With TASK on r2SCAN+rVV10 geometries, we obtain for (001)-oriented polar orthorhombic Hf0.5Zr0.5O2 (space group Pca2_1) between short-circuited (110)-oriented tungsten electrodes (8 cation planes, ordered alloy film, bcc W strained in-plane to the film, monodomain with abrupt interfaces, P from cubic fluorite, top electrode's first atomic layer swapped entirely for Ta, down-polarized (away from the top interface)) (remark: not checked against measurements) a change in the top-interface n-type Schottky barrier height relative to the unmodified interface of -0.24 eV.
With r2SCAN+rVV10, we obtain for a shorted capacitor of polar (Pca21) Hf0.5Zr0.5O2 (001) between Ti-ended TiN(111) electrodes (8 cation planes thick, ordered alloy, rock-salt TiN strained to fit the film, abrupt single-domain model, polarization counted from cubic fluorite, with Ru in place of the metal of the electrode's first plane at its top interface, polarized toward the top interface) (remark: not checked against measurements; the reference film became distorted at an interface) a change in the top-interface n-type Schottky barrier height relative to the unmodified interface of 2.29 eV.
With LDA on r2SCAN+rVV10 geometries, we obtain for (0001)-oriented wurtzite Al0.67Sc0.33N between short-circuited titanium-terminated TiN(111) electrodes (8 cation planes thick, ordered alloy with zigzag chains of the minority cation, rock-salt TiN strained to the film, abrupt single-domain model, Ru replacing the metal in the electrode's first plane at the top interface, P pointing toward the top interface) (remark: not checked against measurements; the electrode is strained by up to 5.6%) a change in the top-interface n-type Schottky barrier height relative to the unmodified interface of -0.02 eV.
With LDA on r2SCAN+rVV10 geometries, we obtain for (111)-oriented polar orthorhombic Hf0.5Zr0.5O2 (space group Pca2_1) between short-circuited (0001)-oriented ruthenium electrodes (film of 6 cation layers, cation-ordered alloy, lattice-matched hcp Ru, sharp interfaces and one domain, cubic fluorite as the P = 0 reference, first metal plane of the top electrode made of Pt, P down, away from the top interface) (remark: not checked against measurements) a change in the top-interface n-type Schottky barrier height relative to the unmodified interface of 0.48 eV.